Computed values

crystal, system, functional, d_min(H-Rh) [Å], net Bader charge of the H solute atom [e], "grain boundary expansion relative to the clean boundary, measured along the boundary normal [Å]"
H at the Σ11 [1-10] symmetric tilt grain boundary with (113) boundary plane in fcc Rh, "interstitial dopant, areal concentration 8.35×10¹⁸ m⁻²", r2SCAN, 1.90, -0.10, 0.12